Computed values

At the r²SCAN level, a neutral Sb-on-Br antisite in La5Sb3Br [P63/mcm] (36-atom cell, from the pure elements) shows an E_form of 1.64 eV.
At the r²SCAN level, the (110) surface of NbAu4 [I4/m] (9.0 Å film) shows a γ_surf of 1.18 J/m^2.
At the GGA-PBEsol level, neutral V_Ba in BaZrP2 [No. 166] (28-atom cell, from the pure elements) shows an E_form of 3.85 eV.
At the GGA-PBEsol level, S substituting for Cl in Rb2AgCuBr4Cl2 [I4/mmm] (1 in 8) (remark: doubtful: the moment doesn't fit the electron count, so bands are partly filled on this k-mesh) shows a computed energy separation between the highest filled and lowest empty states of 0.000 eV.